First-principles data

PBEsol run on Co in Fm-3m, atomic H_ads on the (111) face, (332) vicinal, no reconstruction, B step close-packed with triangular microfacet, terrace 11.3 Å, θ = 1 H per 7.3 Å of step, step-bound H, Co coordination 2 (step foot), 1 (terrace), 1 (step edge) finished: height above the unrelaxed step edge = -0.91 Å, offset from the unrelaxed step edge towards the lower terrace = 1.50 Å, shortest H-Co distance = 1.77 Å
PBEsol run on Rh in Fm-3m, atomic Cl_ads on the (111) face, ideal (332) stepped surface with 12.3 Å wide terraces and close-packed B steps bearing a triangular microfacet, Cl at the step every 8.0 Å, bound to 1 step-edge Rh and 1 terrace Rh finished: height above the unrelaxed step edge = 0.18 Å, offset from the unrelaxed step edge towards the lower terrace = 2.33 Å, shortest Cl-Rh distance = 2.35 Å